At the DFT (r2SCAN) level, Co2Al2Sn [P-3m1] shows a volumetric mass density of 6.567 g/cc, a mean nearest-neighbor separation of 2.417 angstrom, an a-axis lattice constant of 4.164 angstrom, a c lattice constant of 4.893 angstrom and an average nearest-neighbor distance at the 6-coordinate Sn site of 2.512 angstrom.
According to DFT (r2SCAN), Mo2Ga3Si [Fdd2] has a volumetric mass density of 6.906 g/cc, a mean nearest-neighbor separation of 2.590 angstrom, an a-axis lattice constant of 5.221 angstrom, a b-axis lattice constant of 17.04 angstrom, a c lattice constant of 9.282 angstrom and an average nearest-neighbor distance at the 10-coordinate Mo site of 2.649 angstrom.
At the DFT (r2SCAN) level, trigonal Ge₄Si₇C [P3m1, #156] shows a volumetric mass density of 3.573 g/cc, a mean nearest-neighbor separation of 2.282 angstrom, an a-axis lattice constant of 3.790 angstrom, a c lattice constant of 18.65 angstrom and a mean distance between the Ge site and its first-shell neighbors of 2.332 angstrom.
At the DFT-PBEsol level, tetragonal Ta₄V₂MnFe [P4/mmm, #123] shows a volumetric mass density of 13.39 g/cc, a mean nearest-neighbor separation of 2.649 angstrom, an a-axis lattice constant of 3.062 angstrom, a c lattice constant of 24.77 angstrom and an average nearest-neighbor distance at the 8-coordinate Mn site of 2.638 angstrom.